Calculated properties

* imidazole adsorbed on dried amorphous SiO2, with strained, exposed Si and 1.4 free OH per nm², coverage 0.69 per nm², intact: ωB97M-V//r²SCAN+rVV10 (remark: the same calculation in r2SCAN+rVV10 missed its lab check; one small patch, and a learned potential made the glass; the surface is metastable, as it has a lower form) adsorption energy (negative if bound) -1.97 eV
* Si(OEt)4 adsorbed on Si(100)-(2×1), with one OH and one H on each dimer, and every OH on the same side of the row, coverage 0.85 per nm², intact: HSE06-D3//r²SCAN+rVV10 (remark: not checked against measurements) adsorption energy (negative if bound) -1.01 eV
* CoCp2 adsorbed on bare Rh(111), coverage 1.01 per nm², intact: vdW-DF2 (remark: the same calculation in r2SCAN+rVV10 missed its lab check; the clean slab may have lower forms) adsorption energy (negative if bound) -1.14 eV
* cyclo[CH2CH2CH2CH2CH2CH2]* on Mo(111): RPBE//rev-vdW-DF2 (remark: the same calculation in rev-vdW-DF2 missed its lab check) adsorption energy E_ads (negative = bound) 0.30 eV, E_f (vs. CH4(g), H2(g)) 5.02 eV